First-principles data

H₄InRb in I4₁/a, #88 / r2SCAN meta-GGA / main component Vzz of the EFG tensor at Rb: -0.92 ×10²¹ V/m² / Rb-site field-gradient asymmetry parameter: 0.00 / abs(CQ) for Rb: 2.98 MHz / highest-frequency Rb NQR line: 1.49 MHz / main component Vzz of the EFG tensor at In: 2.46 ×10²¹ V/m² / In-site field-gradient asymmetry parameter: 0.00
BaCrCuS₃ in P2₁/m, #11 / r2SCAN meta-GGA / main component Vzz of the EFG tensor at Ba: -7.63 ×10²¹ V/m² / Ba-site field-gradient asymmetry parameter: 0.25 / abs(CQ) for Ba: 43.5 MHz / highest-frequency Ba NQR line: 22.0 MHz / main component Vzz of the EFG tensor at Cu: -0.95 ×10²¹ V/m² / Cu-site field-gradient asymmetry parameter: 0.08
ErNi4Au in F-43m / r2SCAN meta-GGA / main component Vzz of the EFG tensor at Er: 0.00 ×10²¹ V/m² / main component Vzz of the EFG tensor at Ni: 0.26 ×10²¹ V/m² / Ni-site field-gradient asymmetry parameter: 0.00 / abs(CQ) for Ni: 1.04 MHz / highest-frequency Ni NQR line: 0.518 MHz / main component Vzz of the EFG tensor at Au: 0.00 ×10²¹ V/m²
Bi₃Mg in Imm2, #44 / r2SCAN+rVV10 / main component Vzz of the EFG tensor at Mg: 0.82 ×10²¹ V/m² / Mg-site field-gradient asymmetry parameter: 0.00 / abs(CQ) for Mg: 3.95 MHz / highest-frequency Mg NQR line: 1.18 MHz
Cu₂Te₂Y₅ in Cmce, #64 / r2SCAN+rVV10 / main component Vzz of the EFG tensor at Cu: 1.02 ×10²¹ V/m² / Cu-site field-gradient asymmetry parameter: 0.57 / abs(CQ) for Cu: 5.40 MHz / highest-frequency Cu NQR line: 2.84 MHz / main component Vzz of the EFG tensor at Te: 3.92 ×10²¹ V/m² / Te-site field-gradient asymmetry parameter: 0.96
Cu(H2PO2)2 in P21/c / r2SCAN+rVV10 / main component Vzz of the EFG tensor at Cu: -14.3 ×10²¹ V/m² / Cu-site field-gradient asymmetry parameter: 0.05 / abs(CQ) for Cu: 76.1 MHz / highest-frequency Cu NQR line: 38.0 MHz / main component Vzz of the EFG tensor at P: -2.05 ×10²¹ V/m² / P-site field-gradient asymmetry parameter: 0.71
K3Ca(PO4)2 in C2/m / r2SCAN meta-GGA / main component Vzz of the EFG tensor at Ca: 0.95 ×10²¹ V/m² / Ca-site field-gradient asymmetry parameter: 0.61 / abs(CQ) for Ca: 0.936 MHz / highest-frequency Ca NQR line: 0.193 MHz / main component Vzz of the EFG tensor at P: 0.69 ×10²¹ V/m² / P-site field-gradient asymmetry parameter: 0.14
Ag₃InS₃ in P2₁/c, #14 / r2SCAN meta-GGA / main component Vzz of the EFG tensor at In: 10.7 ×10²¹ V/m² / In-site field-gradient asymmetry parameter: 0.46 / abs(CQ) for In: 200 MHz / highest-frequency In NQR line: 32.7 MHz
AgCaFSe in P4/nmm, #129 / r2SCAN meta-GGA / main component Vzz of the EFG tensor at Ag: -2.01 ×10²¹ V/m² / Ag-site field-gradient asymmetry parameter: 0.00 / main component Vzz of the EFG tensor at Ca: 1.54 ×10²¹ V/m² / Ca-site field-gradient asymmetry parameter: 0.00 / abs(CQ) for Ca: 1.52 MHz / highest-frequency Ca NQR line: 0.326 MHz
F₈O₂V₂Zn in P1̄, #2 / r2SCAN+rVV10 / main component Vzz of the EFG tensor at Zn: -0.92 ×10²¹ V/m² / Zn-site field-gradient asymmetry parameter: 0.44 / abs(CQ) for Zn: 2.71 MHz / highest-frequency Zn NQR line: 0.784 MHz / main component Vzz of the EFG tensor at V: -2.68 ×10²¹ V/m² / V-site field-gradient asymmetry parameter: 0.74
CsCmTe₂ in R3̄m, #166 / r2SCAN+rVV10 / main component Vzz of the EFG tensor at Cs: -9.68 ×10²¹ V/m² / Cs-site field-gradient asymmetry parameter: 0.00 / abs(CQ) for Cs: 0.803 MHz / highest-frequency Cs NQR line: 0.172 MHz / main component Vzz of the EFG tensor at Te: -0.65 ×10²¹ V/m² / Te-site field-gradient asymmetry parameter: 0.10
ordered Mg₀.₇₅Zn₀.₂₅O in Cmmm, #65 / r2SCAN meta-GGA / main component Vzz of the EFG tensor at Zn: 0.24 ×10²¹ V/m² / Zn-site field-gradient asymmetry parameter: 0.76 / abs(CQ) for Zn: 0.722 MHz / highest-frequency Zn NQR line: 0.199 MHz
Ba₆Cd₂In in Fmmm, #69 / r2SCAN meta-GGA / main component Vzz of the EFG tensor at Cd: -0.22 ×10²¹ V/m² / Cd-site field-gradient asymmetry parameter: 0.36 / main component Vzz of the EFG tensor at In: -0.97 ×10²¹ V/m² / In-site field-gradient asymmetry parameter: 0.88 / abs(CQ) for In: 18.0 MHz / highest-frequency In NQR line: 2.81 MHz
Cl₉Rb₃Sc₂ in R3̄c, #167 / r2SCAN+rVV10 / main component Vzz of the EFG tensor at Rb: -0.66 ×10²¹ V/m² / Rb-site field-gradient asymmetry parameter: 0.89 / abs(CQ) for Rb: 2.13 MHz / highest-frequency Rb NQR line: 1.19 MHz / main component Vzz of the EFG tensor at Sc: 1.13 ×10²¹ V/m² / Sc-site field-gradient asymmetry parameter: 0.00
Ca2CrVO6 in P21/c / r2SCAN+U / main component Vzz of the EFG tensor at Ca: -1.89 ×10²¹ V/m² / Ca-site field-gradient asymmetry parameter: 0.82 / abs(CQ) for Ca: 1.86 MHz / highest-frequency Ca NQR line: 0.371 MHz / main component Vzz of the EFG tensor at Cr: -0.29 ×10²¹ V/m² / Cr-site field-gradient asymmetry parameter: 0.32
NiAuSn6 in R-3 / r2SCAN meta-GGA / main component Vzz of the EFG tensor at Ni: -0.64 ×10²¹ V/m² / Ni-site field-gradient asymmetry parameter: 0.00 / abs(CQ) for Ni: 2.49 MHz / highest-frequency Ni NQR line: 1.24 MHz / main component Vzz of the EFG tensor at Sn: -15.9 ×10²¹ V/m² / Sn-site field-gradient asymmetry parameter: 0.29
KNa₂NpO₄ in Fmmm, #69 / r2SCAN+U / main component Vzz of the EFG tensor at K: -3.42 ×10²¹ V/m² / K-site field-gradient asymmetry parameter: 0.80 / abs(CQ) for K: 4.98 MHz / highest-frequency K NQR line: 2.75 MHz
Cu₃F₁₂NpTl₂ in R3̄m, #166 / r2SCAN+U+rVV10 / main component Vzz of the EFG tensor at Tl: 0.84 ×10²¹ V/m² / Tl-site field-gradient asymmetry parameter: 0.72 / main component Vzz of the EFG tensor at Cu: -24.4 ×10²¹ V/m² / Cu-site field-gradient asymmetry parameter: 0.20 / abs(CQ) for Cu: 130 MHz / highest-frequency Cu NQR line: 65.3 MHz
Ni₃Sc₂Si₄ in Cmce, #64 / r2SCAN meta-GGA / main component Vzz of the EFG tensor at Sc: 2.57 ×10²¹ V/m² / Sc-site field-gradient asymmetry parameter: 0.83 / abs(CQ) for Sc: 13.7 MHz / highest-frequency Sc NQR line: 2.71 MHz
FOSc in Pnma, #62 / r2SCAN meta-GGA / main component Vzz of the EFG tensor at Sc: -3.16 ×10²¹ V/m² / Sc-site field-gradient asymmetry parameter: 0.69 / abs(CQ) for Sc: 16.8 MHz / highest-frequency Sc NQR line: 3.42 MHz / main component Vzz of the EFG tensor at O: -0.51 ×10²¹ V/m² / O-site field-gradient asymmetry parameter: 0.28
LaPdPtY in Amm2, #38 / r2SCAN meta-GGA / main component Vzz of the EFG tensor at La: 4.50 ×10²¹ V/m² / La-site field-gradient asymmetry parameter: 0.02 / abs(CQ) for La: 22.4 MHz / highest-frequency La NQR line: 4.80 MHz / main component Vzz of the EFG tensor at Y: 3.51 ×10²¹ V/m² / Y-site field-gradient asymmetry parameter: 0.01
Cs₂O₁₂P₄Sr in I4̄, #82 / r2SCAN meta-GGA / main component Vzz of the EFG tensor at Cs: -8.21 ×10²¹ V/m² / Cs-site field-gradient asymmetry parameter: 0.23 / abs(CQ) for Cs: 0.681 MHz / highest-frequency Cs NQR line: 0.145 MHz / main component Vzz of the EFG tensor at Sr: -2.48 ×10²¹ V/m² / Sr-site field-gradient asymmetry parameter: 0.00
CoCu₂Pt₈ in C2/m, #12 / r2SCAN meta-GGA / main component Vzz of the EFG tensor at Co: 4.42 ×10²¹ V/m² / Co-site field-gradient asymmetry parameter: 0.41 / abs(CQ) for Co: 44.9 MHz / highest-frequency Co NQR line: 9.45 MHz / main component Vzz of the EFG tensor at Cu: -0.93 ×10²¹ V/m² / Cu-site field-gradient asymmetry parameter: 0.83
Ba₂CuPt in P2₁/m, #11 / r2SCAN meta-GGA / main component Vzz of the EFG tensor at Cu: 5.24 ×10²¹ V/m² / Cu-site field-gradient asymmetry parameter: 0.74 / abs(CQ) for Cu: 27.8 MHz / highest-frequency Cu NQR line: 15.1 MHz
Co₆NiPd in C2/m, #12 / r2SCAN meta-GGA / main component Vzz of the EFG tensor at Ni: 0.27 ×10²¹ V/m² / Ni-site field-gradient asymmetry parameter: 0.39 / abs(CQ) for Ni: 1.05 MHz / highest-frequency Ni NQR line: 0.537 MHz / main component Vzz of the EFG tensor at Pd: 0.57 ×10²¹ V/m² / Pd-site field-gradient asymmetry parameter: 0.17
Ba₂GaNbO₆ in Fm3̄m, #225 / r2SCAN meta-GGA / main component Vzz of the EFG tensor at Ba: 0.00 ×10²¹ V/m² / main component Vzz of the EFG tensor at Ga: 0.00 ×10²¹ V/m² / main component Vzz of the EFG tensor at Nb: 0.00 ×10²¹ V/m² / main component Vzz of the EFG tensor at O: 4.62 ×10²¹ V/m² / O-site field-gradient asymmetry parameter: 0.00 / abs(CQ) for O: 2.86 MHz
LiSbF4 in P213 / r2SCAN meta-GGA / main component Vzz of the EFG tensor at Li: -0.052 ×10²¹ V/m² / Li-site field-gradient asymmetry parameter: 0.00 / abs(CQ) for Li: 0.050 MHz / highest-frequency Li NQR line: 0.025 MHz / main component Vzz of the EFG tensor at Sb: -36.1 ×10²¹ V/m² / Sb-site field-gradient asymmetry parameter: 0.00
BiCa₃P in Pm3̄m, #221 / r2SCAN+rVV10 / main component Vzz of the EFG tensor at Ca: -8.12 ×10²¹ V/m² / Ca-site field-gradient asymmetry parameter: 0.00 / abs(CQ) for Ca: 8.01 MHz / highest-frequency Ca NQR line: 1.72 MHz / main component Vzz of the EFG tensor at Bi: 0.00 ×10²¹ V/m² / main component Vzz of the EFG tensor at P: 0.00 ×10²¹ V/m²
Ge₂SrZn₂ in P4/nmm, #129 / r2SCAN meta-GGA / main component Vzz of the EFG tensor at Sr: 2.05 ×10²¹ V/m² / Sr-site field-gradient asymmetry parameter: 0.00 / abs(CQ) for Sr: 15.1 MHz / highest-frequency Sr NQR line: 2.52 MHz
B₄ErRe in Pbam, #55 / r2SCAN meta-GGA / main component Vzz of the EFG tensor at Re: 9.19 ×10²¹ V/m² / Re-site field-gradient asymmetry parameter: 0.42 / abs(CQ) for Re: 431 MHz / highest-frequency Re NQR line: 125 MHz
FePPt in P4/nmm, #129 / r2SCAN meta-GGA / main component Vzz of the EFG tensor at Fe: 3.95 ×10²¹ V/m² / Fe-site field-gradient asymmetry parameter: 0.00 / main component Vzz of the EFG tensor at P: -0.87 ×10²¹ V/m² / P-site field-gradient asymmetry parameter: 0.00
C₁₃H₁₅NO₅S in P1̄, #2 / r2SCAN+rVV10 / main component Vzz of the EFG tensor at N: -11.5 ×10²¹ V/m² / N-site field-gradient asymmetry parameter: 0.08 / abs(CQ) for N: 5.67 MHz / highest-frequency N NQR line: 4.37 MHz / main component Vzz of the EFG tensor at S: 3.90 ×10²¹ V/m² / S-site field-gradient asymmetry parameter: 0.08